First-principles data

Formula & Space group & Theory & Remark & Energy of mixing ΔE_mix (reference states: InGaAl2N4 and InGaAl2P4, both in space group Pm) [meV per atom] \\
\hline
InGaAl2P3N & Pm, No. 6 & MACE-MPA-0 (machine-learned potential) & - & 104.9 \\
InGaAl2P2N2 & Pm, No. 6 & DFT (PBEsol) & doubtful: it includes the strain energy of another functional's geometry & 204.8 \\